Simulation summary

At the PBEsol on HSE06 geometries level, a Mn atom occupying a Si lattice site (Mn(Si)) in beta-Si3N4 (charge +1, spin 1, about Cs symmetry, nucleus: Mn with 4 N at 1.74 to 1.78 Å, part of the defect and with the most spin) (remark: transition-metal guests' couplings missed their lab check; the orbital term is left out, and may be large) shows a ⁵⁵Mn isotropic hyperfine coupling constant of -84.4 MHz and an axial hyperfine constant b(⁵⁵Mn) (A∥ = A_iso + 2b) of -31.4 MHz.